First-principles data

compound & system & method & effective coordination number around C & average bond length lav of C [Å] \\
\hline
layered hexagonal AlN (layers constrained to be planar) co-doped with 8.33% Ti on the cation sublattice and 8.33% C on the anion sublattice & stress-free, one quasi-random Al44Ti4C4N44 cell & r2SCAN+rVV10 & 4.9 & 1.983 \\